Ca<sub>2</sub>SnGeSe<sub>4</sub> (space group P2/m); hybrid DFT (HSE06); lowest zone-center optical phonon frequency (negative if imaginary): -52.63 cm-1
Ag<sub>5</sub>Sn (space group P-62m); DFT (PBEsol) (remark: without LO-TO splitting); highest-frequency Γ mode without LO–TO splitting: 165 cm-1
NbRuCuAl (space group F-43m); r²SCAN-L; formation energy per atom: -0.31 eV/atom
In<sub>5</sub>P<sub>2</sub>As<sub>3</sub> (space group Cm), at 6 gigapascals; r²SCAN0; average volume per atom: 24.9 Å³/atom
GeAl2ZrO6 (space group P-3m1); DFT (r2SCAN); formation energy per atom: -2.64 eV/atom
WPtCu (space group I4mm); DFT (PBEsol); compression modulus: 259 GPa
Be2Si2Bi3Sb (space group C2); TM; formation energy per atom: 0.31 eV/atom
HfAg<sub>2</sub>Au (space group I4/mmm); HSEsol; lowest zone-center optical phonon frequency (negative if imaginary): 103.7 cm-1